ferroelectric orthorhombic HfO2, substitutional tantalum on the hafnium site, charge 0, spin 1/2, about C1 symmetry, nucleus: O with 2 Hf at 2.04 to 2.15 Å and 1 Ta at 2.10 Å, 2.1 Å from the atom with the most spin by HSE (remark: the electron may be partly the host's own) -> net p spin on the atom (in its PAW sphere) -0.002 electrons
α-Al2O3, yttrium-carbon pair (Y(Al)–C(Al)), charge 0, spin 1/2, about C1 symmetry, nucleus: O with 1 C at 1.39 Å and 3 Al at 1.99 to 2.20 Å, 1.39 Å from the atom with the most spin by HSE -> net p spin on the atom (in its PAW sphere) 0.042 electrons